{"formula": "tetragonal ordered W0.75Mo0.25Si2", "sg": "P4/mmm", "case": "neutral Si monovacancy (site 3 of 4), 48-atom supercell, referenced to the pure elements", "xc": "BEEF-vdW", "remark": "doubtful: it includes the strain energy of another functional's geometry", "formation energy [eV]": 2.42}
{"formula": "monoclinic calcium metavanadate", "sg": "C2/m", "case": "Cr at the vanadium position, with 25% chromium", "xc": "HSE06", "calculated gap between filled and empty levels [eV]": 3.226, "net spin moment of the cell [μB]": 1, "largest spin moment on one atom [μB]": 0.854}
{"formula": "monoclinic ordered Hf0.6Ti0.4S0.4Se1.6", "sg": "C2/m", "case": "2D sheet, thickness of 2 layers", "xc": "r2SCAN+D3(BJ)-ATM", "ionization potential [eV]": 5.74}
{"formula": "trigonal Ni6BSi2", "sg": "P31m", "xc": "r2SCAN+SOC", "density of states within about 0.4 eV of the Fermi level [states/eV per atom]": 0.463}
{"formula": "rhombohedral Al3B4N6As", "sg": "R3m", "xc": "SOGGA11", "remark": "doubtful: it includes the strain energy of another functional's geometry", "formation energy [eV per atom]": -0.66}
{"formula": "trigonal Al3Ga3N5As", "sg": "P3m1", "case": "neutral F interstitial, 48-atom supercell, referenced to the pure elements", "xc": "HSE06", "remark": "doubtful: it includes the strain energy of another functional's geometry", "formation energy [eV]": -3.71}
{"formula": "cubic Cu2LiSi", "sg": "Fm-3m", "case": "(110) facet, d_slab = 8.0 Å", "xc": "PBEsol", "surface energy [J/m²]": 1.19}
{"formula": "rhombohedral Zn3BeSe4", "sg": "R3m", "case": "(11-20) facet, d_slab = 3.9 Å", "xc": "PBEsol", "electron affinity [eV]": 3.19}